amorphous InGaZnO4 of low density (5.53 g/cm³), O vacancy holding one H (charge 0; as H on metal; the missing O was bonded to 3 In and 1 Ga; nearest metals Ga at 1.9 Å, In at 2.3 Å, In at 2.5 Å, In at 2.8 Å and In at 2.9 Å) by HSE06 on r2SCAN geometries (remark: not checked against measurements; a learned potential made the glass; this form is never the stable one in HSE06) → rms width of the whole ESR spectrum from In, Ga and H hyperfine coupling 588.8 mT, square root of the second central moment of the full EPR spectrum due to In, Ga and H hyperfine interactions without the nucleus contributing most 9.0 mT, spin participation number divided by the number of atoms in the cell (N ≈ 170) 0.023